Computed values

crystal, case, method, remark, result
AlBrCl2 adsorbed on Al-terminated Al3Ta(110), -, RPBE//rev-vdW-DF2, the same calculation in rev-vdW-DF2 missed its lab check on binding energies, harmonic free energy of adsorption at 10 Pa (200 °C) -0.13 eV; harmonic free energy of adsorption at 10 Pa (300 °C) 0.13 eV; harmonic free energy of adsorption at 10 Pa (400 °C) 0.39 eV
gaseous AlBrI, name: bromoiodoaluminium, ωB97M-V//ωB97X-D3(BJ), -, adiabatic ionization energy 7.31 eV